Simulation summary

bare TiN(100), hydridodimethylaluminium adsorbed on a full inhibitor layer of aniline (bound by aniline → C6H6N* + ½ H2; 4.5 per nm²), less one molecule per cell,, 1.78 nm² cell by transition-state theory on r²SCAN+rVV10 (remark: not checked against measurements; with estimated vibrations) → Arrhenius activation energy of molecular desorption (250 °C) 1.93 eV, log10 of the prefactor of molecular desorption in s⁻¹ (250 °C) 19.9, log10 of the rate constant of molecular desorption in s⁻¹ (150 °C) -3.1, log10 of the rate constant of molecular desorption in s⁻¹ (250 °C) 1.3, log10 of the rate constant of molecular desorption in s⁻¹ (350 °C) 4.3
amorphous HfO₂ with 6.7×10¹⁴ OH/cm², ZrCl4 adsorbed on a full inhibitor layer of aniline (bound by aniline + OH* → C6H6N* + H2O; 4.2 per nm²), 1.19 nm² cell by transition-state theory on r²SCAN+rVV10 (remark: not checked against measurements; one patch of a glass that a learned potential made; with estimated vibrations) → Arrhenius activation energy of molecular desorption (250 °C) 0.67 eV, log10 of the prefactor of molecular desorption in s⁻¹ (250 °C) 18.9, log10 of the rate constant of molecular desorption in s⁻¹ (150 °C) 10.9, log10 of the rate constant of molecular desorption in s⁻¹ (250 °C) 12.4
amorphous Si3N4 with 4.3 NH2 and 4.3 NH per nm², HfCl4 adsorbed on a full inhibitor layer of phenol (bound by phenol → C6H5O* + H*; 1.7 per nm²), less one molecule per cell,, 1.16 nm² cell by transition-state theory on rev-vdW-DF2//r²SCAN+rVV10 (remark: not checked against measurements; one patch of a glass that a learned potential made; the slab has a lower form; with estimated vibrations) → Arrhenius activation energy of molecular desorption (250 °C) 1.77 eV, log10 of the rate constant of molecular desorption in s⁻¹ (150 °C) -2.3, log10 of the rate constant of molecular desorption in s⁻¹ (250 °C) 1.8, log10 of the rate constant of molecular desorption in s⁻¹ (350 °C) 4.5
pristine Cu(111), H2O adsorbed on a full inhibitor layer of 1,3-dimethylimidazol-2-ylidene (bound by IMe → C5H7N2* + ½ H2; 3.4 per nm²), 1.48 nm² cell by transition-state theory on optB88-vdW//r²SCAN+rVV10 (remark: r2SCAN+rVV10 missed its lab check on layers' densities and losses) → Arrhenius activation energy of molecular desorption (250 °C) 0.37 eV, log10 of the rate constant of molecular desorption in s⁻¹ (150 °C) 10.4, log10 of the rate constant of molecular desorption in s⁻¹ (250 °C) 11.3, log10 of the rate constant of molecular desorption in s⁻¹ (350 °C) 11.9, log10 of the rate constant of molecular desorption in s⁻¹ (450 °C) 12.2
amorphous SiO₂ with 4.1×10¹⁴ OH/cm², tricarbonyl(trimethylenemethane)ruthenium adsorbed on a full inhibitor layer of (dimethylamino)dimethyl(octyl)silane (bound by SiMe2(nOct)(NMe2) + H* → SiC10H23* + C2H7N; 2.8 per nm²), less one molecule per cell,, 1.45 nm² cell by transition-state theory on HSE06-D3(BJ)//r²SCAN+rVV10 (remark: not checked against measurements; one patch of a glass that a learned potential made; the reference layer relaxed to a lower form; the slab has a lower form; with estimated vibrations) → Arrhenius activation energy of molecular desorption (250 °C) 0.55 eV, log10 of the rate constant of molecular desorption in s⁻¹ (150 °C) 11.0, log10 of the rate constant of molecular desorption in s⁻¹ (250 °C) 12.3, log10 of the rate constant of molecular desorption in s⁻¹ (350 °C) 13.1
pristine Ru(0001), bis(acetylacetonato)dioxomolybdenum adsorbed, 1.57 nm² cell by transition-state theory on rev-vdW-DF2//r²SCAN+rVV10 (remark: this method missed its lab check on desorption; a bond of the adsorbed molecule is much longer than in the gas) → Arrhenius activation energy of molecular desorption (250 °C) 3.21 eV, log10 of the rate constant of molecular desorption in s⁻¹ (150 °C) -16.1, log10 of the rate constant of molecular desorption in s⁻¹ (250 °C) -8.8, log10 of the rate constant of molecular desorption in s⁻¹ (350 °C) -3.9, log10 of the rate constant of molecular desorption in s⁻¹ (450 °C) -0.3
model native oxide of Mo: a-MoO₃, 4.1 OH nm⁻², bis(ethylcyclopentadienyl)ruthenium adsorbed on a full inhibitor layer of pyridine (bound by pyridine → C5H4N* + H*; 2.0 per nm²), 1.46 nm² cell by transition-state theory on optB88-vdW//r²SCAN+rVV10 (remark: not checked against measurements; a structure isn't fully relaxed; one patch of a glass that a learned potential made; with estimated vibrations) → Arrhenius activation energy of molecular desorption (250 °C) 1.22 eV, log10 of the rate constant of molecular desorption in s⁻¹ (150 °C) 3.6, log10 of the rate constant of molecular desorption in s⁻¹ (250 °C) 6.4, log10 of the rate constant of molecular desorption in s⁻¹ (350 °C) 8.3
pristine Mo(110), AlCl3 adsorbed on a full inhibitor layer of (dimethylamino)trimethylsilane (bound by SiMe3(NMe2) → SiC5H14N* + ½ H2; 2.0 per nm²), less one molecule per cell,, 1.54 nm² cell by transition-state theory on optB88-vdW//r²SCAN+rVV10 (remark: not checked against measurements; with estimated vibrations) → Arrhenius activation energy of molecular desorption (250 °C) 2.82 eV, log10 of the rate constant of molecular desorption in s⁻¹ (150 °C) -16.7, log10 of the rate constant of molecular desorption in s⁻¹ (250 °C) -10.2, log10 of the rate constant of molecular desorption in s⁻¹ (350 °C) -5.9
wz-CoO(0001) with 5.7 bridging OH nm⁻², as a model of the native oxide on cobalt, MoO2Cl2 adsorbed on a full inhibitor layer of acetylacetone (enol) (bound by Hacac + OH* → C5H7O2* + H2O; 2.8 per nm²), 1.40 nm² cell by transition-state theory on optB88-vdW//r²SCAN+rVV10 (remark: not checked against measurements; this method nearly closes the oxide's gap; with estimated vibrations) → Arrhenius activation energy of molecular desorption (400 °C) 2.46 eV, log10 of the rate constant of molecular desorption in s⁻¹ (250 °C) -6.0, log10 of the rate constant of molecular desorption in s⁻¹ (400 °C) -0.7, log10 of the rate constant of molecular desorption in s⁻¹ (550 °C) 2.6
bare W(110), tetrakis(dimethylamido)hafnium adsorbed on a full inhibitor layer of tris(dimethylamino)(methyl)silane (bound by SiMe(NMe2)3 → SiC5H15N2* + C2H6N*; 1.3 per nm²), less one molecule per cell,, 1.48 nm² cell by transition-state theory on rev-vdW-DF2//r²SCAN+rVV10 (remark: not checked against measurements; with estimated vibrations) → Arrhenius activation energy of molecular desorption (250 °C) 1.73 eV, log10 of the rate constant of molecular desorption in s⁻¹ (150 °C) 3.0, log10 of the rate constant of molecular desorption in s⁻¹ (250 °C) 7.0, log10 of the rate constant of molecular desorption in s⁻¹ (350 °C) 9.7
pristine Co(0001), MoCl5 adsorbed on a full inhibitor layer of ethanol (bound by EtOH → C2H5O* + ½ H2; 5.4 per nm²), 1.47 nm² cell by transition-state theory on optB88-vdW//r²SCAN+rVV10 (remark: not checked against measurements; it binds more strongly between the inhibitors; the adsorbed precursor is ionized, so this holds only at about one per cell; with estimated vibrations) → Arrhenius activation energy of molecular desorption (400 °C) 1.59 eV, log10 of the rate constant of molecular desorption in s⁻¹ (250 °C) 1.5, log10 of the rate constant of molecular desorption in s⁻¹ (400 °C) 4.9, log10 of the rate constant of molecular desorption in s⁻¹ (550 °C) 7.1
model Ru native oxide: disordered RuO₂ overlayer on Ru(0001), 3.8 OH per nm², bis(ethylcyclopentadienyl)ruthenium adsorbed on a full inhibitor layer of butylphosphonic acid (bound by BuPO3H2 + OH* → PC4H10O3* + H2O; 3.8 per nm²), 1.57 nm² cell by transition-state theory on r²SCAN+rVV10 (remark: not checked against measurements; one patch of a glass that a learned potential made; with estimated vibrations) → Arrhenius activation energy of molecular desorption (250 °C) 0.81 eV, log10 of the prefactor of molecular desorption in s⁻¹ (250 °C) 18.2, log10 of the rate constant of molecular desorption in s⁻¹ (150 °C) 8.6, log10 of the rate constant of molecular desorption in s⁻¹ (250 °C) 10.4, log10 of the rate constant of molecular desorption in s⁻¹ (350 °C) 11.7